Formula  Symmetry  Method  Mean atomic volume [Å³ per atom]
sodium hexafluorotantalate  #225  PET-MAD-S 1.6 (machine-learned potential)  18.1